crystal	system	method	remark	site-to-site standard deviation of the initial-state indium 1s core-level shift [eV]	minimum initial-state ΔBE(In 1s) referenced to the average BE [eV]	largest upward shift of the In 1s core-level binding energy from its site-averaged value (initial-state model) [eV]
amorphous oxide with a metal composition of In:Ga:Zn = 2:1:3	24 In atoms, quenched sample no. 7, free of defects	r2SCAN	not checked against measurements; a learned potential made the glass	0.19	-0.37	0.30